A neutral La vacancy (16-fold site) in La4SbN2 (space group P21/m) (28-atom cell) was studied in HSE, where its density of electronic states g(E) within roughly 0.4 eV on either side of the Fermi level equals 0.441 states/eV per atom.
Within GGA-PBEsol, As substituting for Ge in α-ThSi2-type LaGe2 (space group I41/amd) (1 in 20) is found to have a substitutional energy of -0.20 eV.
PdAu3Cu2In3 (space group P-62m) was studied in r2SCAN+SOC, where its density of electronic states g(E) within roughly 0.4 eV on either side of the Fermi level equals 0.330 states/eV per atom.
Within SevenNet-0+D3(BJ) (machine-learned potential), Na5HClF3 (space group Cm) is found to have a Hill-averaged shear modulus G_H of 22.70 GPa, an E_Hill of 55.25 GPa, a highest Γ-point phonon frequency of the simulation cell of 835.1 cm-1, a mixing energy relative to Na₅HF₄ and Na₅HCl₄ in the C2/m structure of 36.82 meV atom⁻¹, a Poisson's ratio (Voigt–Reuss–Hill average) of 0.217 and a polycrystalline P-wave velocity of 5.112 km/s.
the barium hexafluorozirconate(110) surface (space group Cmme) (6.3 Å slab) was studied in HSE03, where its CBM depth below vacuum equals 1.25 eV.
Within GGA-PBEsol, nickel selenide (space group P6₃/m) is found to have a density of electronic states g(E) within roughly 0.4 eV on either side of the Fermi level of 0.675 states/eV per atom.
Rb2ZrCl6 (space group I4/m) was studied in HSE, where its formation energy from the elements equals -2.13 eV atom⁻¹.
the CaRb₂Cl₂I₂(100) surface (space group I4/mmm) (13.3 Å slab) was studied in HSE, where its E_vac − E_VBM equals 6.10 eV.